First-principles data

Al1 Ba2 (space group I4/mmm) was studied in HSE06, where its formation energy from the elements equals -0.1 eV per atom. V4Nb3 (space group I4/mmm) was studied in HSE06, where its volume per atom equals 15 A^3/atom.